DFT results

Calculations on Sr<sub>2</sub>Ca<sub>3</sub>Bi<sub>4</sub> (P2<sub>1</sub>/c) with r2SCAN+rVV10 yield a shortest Bi–Bi distance of 3.07 Å, a minimum Ca–Bi interatomic distance of 3.13 Å and a minimum Sr–Bi interatomic distance of 3.35 Å.
With r2SCAN+rVV10, we obtain for SbS<sub>6</sub>IF<sub>6</sub> (P2/c) a minimum Sb–F interatomic distance of 1.89 Å, a shortest S–S distance of 2.04 Å and a minimum S–I interatomic distance of 2.63 Å.
With r2SCAN+rVV10, we obtain for Mg<sub>2</sub>Cd<sub>2</sub>O<sub>3</sub>(OH)<sub>2</sub> (P-3m1) a minimum O–H interatomic distance of 0.96 Å, a minimum Mg–O interatomic distance of 2.09 Å and a minimum Cd–O interatomic distance of 2.31 Å.
With r2SCAN meta-GGA, we obtain for alpha-Li2ZnGeS4 a minimum Ge–S interatomic distance of 2.21 Å, a minimum Zn–S interatomic distance of 2.32 Å and a minimum Li–S interatomic distance of 2.39 Å.